Computed values

Formula & Space group & Theory & Result \\
\hline
MgIr4Zn2Sn & P4/mmm & r2SCAN & iridium 5d density of states at the Fermi energy per eV per iridium atom 0.31; zinc 3d density of states at the Fermi energy per eV per zinc atom 0.014; tin 5s density of states at the Fermi energy per eV per tin atom 0.020; tin 5p density of states at the Fermi energy per eV per tin atom 0.14 \\
BePt & Pm-3m & r2SCAN & platinum 5d density of states at the Fermi energy per eV per platinum atom 0.50 \\